Crystal & Space group & Functional & Real dielectric function ε_1(633 nm) & Imaginary dielectric function ε_2(633 nm) \\
\hline
RhCuSi & P4/nmm, tetragonal & r²SCAN & 12 & 23 \\
BaCaCuGe3 & Fmmm, orthorhombic & r²SCAN & 8.6 & 17 \\
NaCu6Se4 & R-3m, rhombohedral & r²SCAN & 10 & 2.8 \\
CaNiPt & Imma, orthorhombic & r²SCAN & -6.3 & 16 \\
V6RuRh & Cmmm, orthorhombic & r²SCAN & -11 & 32 \\
ZrGaAl & P-6m2, hexagonal & r²SCAN & 7.4 & 20 \\
Nb3CTe3 & P2_1/m, monoclinic & r²SCAN & 4.9 & 16 \\
Ta6RhSb & Pm-3, cubic & r²SCAN & -6.3 & 42 \\
FePd3 & Imm2, orthorhombic & r²SCAN & -10 & 26 \\
Sc2Ag2C & R-3m, rhombohedral & r²SCAN & 1.6 & 19 \\
Sr3Ge5 & P-62m, hexagonal & r²SCAN & 9.1 & 21 \\
NbNi15Si4 & P4/mmm & r²SCAN & -9.0 & 33 \\